wet-etch step in which acid hydrolysis with H$_3$O⁺(aq) breaks the B-O bond of B(OH)$_2$-OSi(OH)$_3$ (model cluster for borosilicate glass), 2 further explicit waters, etchant at 1 mol/L, associative path by r2SCAN-D4/SMD//B3LYP-D4 (remark: this method missed its lab check; in ωB97M-V/SMD it lies below a neighboring minimum, so is no barrier from that side; a structure keeps a stray imaginary mode; probably too high, as the hydronium must stay beside the bond) => Gibbs energy of the second transition state relative to the separated reactants (H transfer, 25 °C) 56.2 kJ/mol
H$_3$PO$_4$-aided attack of water that breaks the Ge–Ge bond of the Ge cluster model GeH(GeH$_3$)(OH)-GeH$_3$ in the aqueous phase, 3 further explicit waters, etchant at 1 mol/L, direct path with no adduct by ωB97M-V/C-PCM//B3LYP-D4 (remark: this method missed its lab check; in ωB97M-V/SMD it lies below a neighboring minimum, so is no barrier from that side) => Gibbs energy of the second transition state relative to the separated reactants (H transfer, 25 °C) 163.5 kJ/mol
Ge(SiH$_3$)$_2$(OH)–SiH$_3$ + H2O (aqueous Ge–Si cleavage assisted by NH$_3$, SiGe cluster model), 3 further explicit waters, etchant at 1 mol/L, associative path by PBE0-D3(BJ)/SMD//B3LYP-D4 (remark: this method missed its lab check; no saddle was found, so a constrained structure stands in for it) => Gibbs energy of the second transition state relative to the separated reactants (Ge-Si breaks, 25 °C) 116.8 kJ/mol
cleavage of the Si–Cl bond in the Si(SiH$_3$)$_3$–Cl cluster model of halogen-etched silicon by OH⁻ in aqueous solution, 4 further explicit waters, etchant at 1 mol/L, associative path by ωB97M-V/SMD//B3LYP-D4 (remark: this method missed its lab check; in ωB97M-V/SMD it lies below a neighboring minimum, so is no barrier from that side) => Gibbs energy of the second transition state relative to the separated reactants (Si-Cl breaks and 2 H transfers, 25 °C) 10.3 kJ/mol
the aqueous cleavage of the Si-O bond of Si(OH)3-OAs(OH)2 (a cluster model of arsenic-doped oxide) by HF with HCl, 3 further explicit waters, etchant at 1 mol/L, its parts already together, associative path by r2SCAN-D4/SMD//B3LYP-D4 (remark: this method missed its lab check; in ωB97M-V/SMD it lies below a neighboring minimum, so is no barrier from that side) => Gibbs energy of the second transition state relative to the separated reactants (H transfer, 25 °C) 26.8 kJ/mol, Gibbs energy of the third transition state relative to the separated reactants (H transfer, 25 °C) 29.7 kJ/mol
GeH$_2$(SiH$_3$)-SiH$_3$ + HO$_2$⁻ reaction in aqueous solution (Ge–Si bond oxidation, SiGe cluster model), 1 further explicit water, etchant at 1 mol/L, multistep oxidation by r2SCAN-D4/SMD//B3LYP-D4 (remark: this method missed its lab check; with so few waters the separated reactants lie too high, so the etchant seems too reactive) => Gibbs energy of the second transition state relative to the separated reactants (Ge-O forms, Ge-Si breaks and O-O breaks, 25 °C) -3.8 kJ/mol
Si(OSiH$_3$)$_2$Cl–OSiH$_3$ + H2O (aqueous Si–O cleavage assisted by H$_3$PO$_4$, SiO$_2$ cluster model), 3 further explicit waters, etchant at 1 mol/L, associative path by LC-ωPBE-D3(BJ)/SMD//B3LYP-D4 (remark: this method missed its lab check; a structure keeps a stray imaginary mode) => Gibbs energy of the second transition state relative to the separated reactants (2 H transfers, 25 °C) 65.3 kJ/mol
the aqueous oxidation of the Ge-Si bond of Ge(OH)2-Si on an edge of a ten-atom cage cut from silicon and capped with H, as on a (100) face, with Si elsewhere (a cluster model of SiGe) by H2O2, 3 further explicit waters, etchant at 1 mol/L, multistep oxidation by r2SCAN-D4/SMD//B3LYP-D4 (remark: this method missed its lab check; in ωB97M-V/SMD it lies below a neighboring minimum, so is no barrier from that side) => Gibbs energy of the second transition state relative to the separated reactants (Ge-Si breaks and H transfer, 25 °C) 43.9 kJ/mol
acidic Al–P hydrolysis (cluster: AlCl2(H2O)-PH2, model for: AlP, etchant: aq. H3O⁺), reactants plus 3 explicit H2O, etchant conc. 1 M, hydrolysis route by PBE0-D3(BJ)/SMD//B3LYP-D4 (remark: this method missed its lab check; the vibrations don't confirm a saddle; includes the metal's uptake of water; the metal may hold too few waters) => Gibbs energy of the second transition state relative to the separated reactants (Al-P breaks, 25 °C) -50.7 kJ/mol
reaction in which OH⁻ cleaves the Ge–N bond of GeF$_3$-NH$_2$, a model fragment of an oxidised germanium nitride surface, in an aqueous medium, 3 further explicit waters, etchant at 1 mol/L, associative path by DLPNO-CCSD(T)/CBS//B3LYP-D4 plus ωB97M-V/SMD solvation (remark: this method missed its lab check; in ωB97M-V/SMD it lies below a neighboring minimum, so is no barrier from that side) => Gibbs energy of the second transition state relative to the separated reactants (Ge-O forms, 25 °C) -55.3 kJ/mol
aqueous oxidation of the Si-Si bond of Si(OH)3-SiH2PH2 (a cluster model of phosphorus-doped silicon) by peracetic acid, 3 further explicit waters, etchant at 1 mol/L, multistep oxidation by r2SCAN-D4/SMD//B3LYP-D4 (remark: this method missed its lab check; in ωB97M-V/SMD it lies below a neighboring minimum, so is no barrier from that side) => Gibbs energy of the second transition state relative to the separated reactants (H transfer, 25 °C) 38.2 kJ/mol
aqueous cleavage of the Si-O bond of SiH(SiH3)2-OH (a cluster model of silicon) by water (helped by H3PO4), 3 further explicit waters, etchant at 1 mol/L, associative path by r2SCAN-D4/SMD//B3LYP-D4 (remark: this method missed its lab check; in ωB97M-V/SMD it lies below a neighboring minimum, so is no barrier from that side) => Gibbs energy of the second transition state relative to the separated reactants (Si-O breaks and H transfer, 25 °C) 63.6 kJ/mol
the aqueous cleavage of the Al-As bond of Al(OH)2(H2O)-AsH2 (a cluster model of AlAs) by water, 3 further explicit waters, in pure water, hydrolysis by ωB97M-V/C-PCM//B3LYP-D4 (remark: this method missed its lab check; in ωB97M-V/SMD it lies below a neighboring minimum, so is no barrier from that side; includes the metal's uptake of water; the metal may hold too few waters) => Gibbs energy of the second transition state relative to the separated reactants (H transfer, 25 °C) 1.4 kJ/mol
the aqueous cleavage of the Ge-O bond of GeH(SiH3)2-OH (a cluster model of SiGe) by F⁻, 3 further explicit waters, etchant at 1 mol/L, associative path by r2SCAN-D4/SMD//B3LYP-D4 (remark: this method missed its lab check; in ωB97M-V/SMD it lies below a neighboring minimum, so is no barrier from that side) => Gibbs energy of the second transition state relative to the separated reactants (Ge-O breaks and 2 H transfers, 25 °C) 74.5 kJ/mol
Si(OH)$_3$–NHSi(CH$_3$)$_3$ + H2O (aqueous Si–N cleavage assisted by H$_3$PO$_4$, SiCN cluster model), 3 further explicit waters, etchant at 1 mol/L, associative path by ωB97M-V/C-PCM//B3LYP-D4 (remark: this method missed its lab check; in ωB97M-V/SMD it lies below a neighboring minimum, so is no barrier from that side) => Gibbs energy of the second transition state relative to the separated reactants (H transfer, 25 °C) 24.4 kJ/mol
the aqueous cleavage of the Ge-O bond of Ge(OH)3-OGe(OH)3 (a cluster model of GeO2) by HF, 1 further explicit water, etchant at 1 mol/L, associative path by LC-ωPBE-D3(BJ)/SMD//B3LYP-D4 (remark: this method missed its lab check; in ωB97M-V/SMD it lies below a neighboring minimum, so is no barrier from that side) => Gibbs energy of the second transition state relative to the separated reactants (H transfer, 25 °C) 19.8 kJ/mol
Si–Ge bond cleavage in Si(GeH$_3$)(SiH$_3$)(OH)-GeH$_3$ (a cluster model of SiGe) by OH⁻ in aqueous solution, 3 further explicit waters, etchant at 1 mol/L, associative path by PBE0-D3(BJ)/SMD//B3LYP-D4 (remark: this method missed its lab check; no saddle was found, so a constrained structure stands in for it) => Gibbs energy of the second transition state relative to the separated reactants (Si-Ge breaks, 25 °C) 21.3 kJ/mol
Al-N bond breaking by H$_3$PO$_4$(aq) in AlN modeled as an Al(OH)F(H$_2$O)-NHAl(OH)$_2$(H$_2$O) cluster, 3 further explicit waters, etchant at 1 mol/L, a path on which the metal first binds the new group by ωB97M-V/SMD//B3LYP-D4 (remark: this method missed its lab check; no saddle was found, so a constrained structure stands in for it; includes the metal's uptake of water; the metal may hold too few waters; forms with a further bridge, which can be much lower, were left out) => Gibbs energy of the second transition state relative to the separated reactants (Al-N breaks, 25 °C) -5.4 kJ/mol
Si–O bond cleavage in SiF$_3$-OGa(OH)$_2$(H$_2$O) (gallium silicate cluster model) by HF$_2$⁻ in aqueous solution, 3 further explicit waters, etchant at 1 mol/L, associative path by LC-ωPBE-D3(BJ)/SMD//B3LYP-D4 (remark: this method missed its lab check; in ωB97M-V/SMD it lies below a neighboring minimum, so is no barrier from that side; includes the metal's uptake of water; the metal may hold too few waters; forms with a further bridge, which can be much lower, were left out) => Gibbs energy of the second transition state relative to the separated reactants (2 H transfers, 25 °C) -27.6 kJ/mol, Gibbs energy of the fourth transition state relative to the separated reactants (3 H transfers, 25 °C) -20.9 kJ/mol
Si–Si bond scission in SiH$_3$-SiH$_3$ (Si cluster model) by aqueous OH⁻, 2 further explicit waters, etchant at 1 mol/L, associative path by ωB97M-V/SMD//B3LYP-D4 (remark: this method missed its lab check; in ωB97M-V/SMD it lies below a neighboring minimum, so is no barrier from that side) => Gibbs energy of the second transition state relative to the separated reactants (Si-Si breaks, 25 °C) 24.5 kJ/mol
cleavage of the silicon–bromine bond by aqueous F⁻ on a halogen-etched silicon surface modeled as a Si(SiH$_3$)$_3$–Br cluster, 2 further explicit waters, etchant at 1 mol/L, associative path by ωB97M-V/C-PCM//B3LYP-D4 (remark: this method missed its lab check; no saddle was found, so a constrained structure stands in for it) => Gibbs energy of the second transition state relative to the separated reactants (Si-Br breaks, 25 °C) -64.3 kJ/mol
wet-etch reaction in which aqueous OH⁻ breaks the Si-Si bond of silicon modeled as a SiH(SiH$_3$)$_2$-SiH$_3$ cluster, 3 further explicit waters, etchant at 1 mol/L, associative path by DLPNO-CCSD(T)/CBS//B3LYP-D4 plus ωB97M-V/SMD solvation (remark: this method missed its lab check) => Gibbs energy of the second transition state relative to the separated reactants (Si-Si breaks, 25 °C) 63.8 kJ/mol